Calculated properties

## CdZn2STe2 (I-4m2, tetragonal)
PET-OMAD-S (machine-learned potential) results
lowest Γ-point phonon frequency excluding acoustic modes (imaginary reported as negative): 36.82 cm⁻¹